crystal	case	functional	remark	highest H vibrational frequency in the harmonic approximation [1/cm]	net charge on H by Bader partitioning [e]
an O vacancy holding one H in amorphous InGaZnO4 (cooled at 3 K/ps)	charge -1, with H bonded to Zn at 1.75 Å, In at 1.77 Å, Zn at 1.91 Å, and 2.44 Å from the nearest O	r2SCAN	a learned potential made the glass; this method's wavenumbers just missed their lab check	1715	-0.44